DFT results

Task: estimate the transition-state theory on r2SCAN+rVV10 result for the reaction O-H* + Hf(NMe2)4 → O-Hf(NMe2)3* + HNMe2 (Hf(NMe2)4 = tetrakis(dimethylamido)hafnium) at a full inhibitor layer of (dimethylamino)dimethyl(3,3,3-trifluoropropyl)silane (bound by SiMe2(C2H4CF3)(NMe2) + H* → SiC5H10F3* + C2H7N; 1.7 per nm²), less one molecule per cell, on OH-terminated amorphous HfO2 (6.7 OH nm⁻²) (surface cell area 1.19 nm², p = 10 Pa) (remark: not checked against measurements; from a constrained structure, not a true saddle; one patch of a glass that a learned potential made; the true top may be higher; with estimated vibrations).
Answer: log10(net TOF / s⁻¹) at 150 °C, without competing reactions 4.1, log10(net TOF / s⁻¹) at 250 °C, without competing reactions 3.6 and log10(net TOF / s⁻¹) at 350 °C, without competing reactions 2.0

Q: What does r2SCAN+rVV10 give for the reaction [C6H5N]H* + TiBr4 → [C6H5N]TiBr3* + HBr at a full inhibitor layer of aniline (bound by aniline → C6H6N* + ½ H2; 4.5 per nm²), less one molecule per cell, on clean TiN(100) (surface cell area 1.78 nm²) (remark: not checked against measurements)?
A: The net reaction energy with reactants and products at infinite separation is -0.93 eV.